DFT results

## Si [Fd-3m], W_i at the core of the vacancy-type Frank partial dislocation, Burgers vector 1/3⟨111⟩, line along ⟨110⟩, fault plane (111), core structure: 5/7 ring, with every atom fourfold, one defect per 15.4 Å of line
HSE06 on r2SCAN geometries results
remark: not checked against measurements
lowest-formation-energy charge state in the dislocation core, E_F at midgap: 0.00 e
most stable charge state in the bulk with the Fermi level at mid-gap: 0.00 e
(+1/0) transition level above the bulk valence band maximum for the defect in bulk material: 0.37 eV

## GaAs [F-43m], interstitial Li at the Ga core of the 90° Shockley partial, Burgers vector 1/6⟨112⟩, line along ⟨110⟩, glide plane (111), core structure: glide set, with the double-period reconstruction, one defect per 16.0 Å of line
HSE06 on r2SCAN geometries results
remark: not checked against measurements
lowest-formation-energy charge state in the dislocation core, E_F at midgap: 1 e
most stable charge state in the bulk with the Fermi level at mid-gap: 1 e

## platinum interstitial in amorphous Al2O3, E_F = E_g/2 above the VBM
HSE06 on r2SCAN geometries results
remark: not checked against measurements; a learned potential made the glass
equilibrium charge state: 0.00 e

## molybdenum interstitial in amorphous As2Se3, E_F = E_g/2 above the VBM
PBEsol on r2SCAN geometries results
remark: the same calculation in r2SCAN missed its lab check; a learned potential made the glass; no lower charge was tried; the guest binds to a flaw of the glass in some cells
equilibrium charge state: 0.00 e